Calculated properties

compound, space group, system, theory, remark, result
TiPtSi, P-62m, -, SevenNet-l3i5 (machine-learned potential), -, volume 15.0 Å³/atom
MgAu2, P63/mmc, on the lattice of Au2Al, DFT (r2SCAN), -, density of states within about 0.2 eV of the Fermi level 0.274 states/eV per atom
BaCs2Ge2Te4, C2/m, -, hybrid DFT (HSE06), -, volume 40.5 Å³/atom
Pt8Co2Mn, C2/m, -3% biaxial strain in the (100) plane, DFT (PBEsol), -, lattice constant a 14.23 Å; lattice constant b 3.724 Å; lattice constant c 5.898 Å; density 18.99 g/cm³; mean distance to the nearest neighbour 2.606 Å; shortest distance from Mn to its first shell of neighbours 2.629 Å
B2 MoW, -, -, DFT (r2SCAN), without LO-TO splitting, top optical phonon 188 cm-1
Zn7CdS6Se2, P3m1, -, DFT (PBEsol), -, volume 20.7 Å³/atom
SrPb2Sb2, R-3m, -, DFT (r2SCAN), -, energy of formation -0.57 eV/atom
TaCr3Ag2S8, R-3m, spins parallel, DFT (PBEsol), -, lattice constant a 7.228 Å; lattice constant c 17.09 Å; density 5.215 g/cm³; mean distance to the nearest neighbour 2.395 Å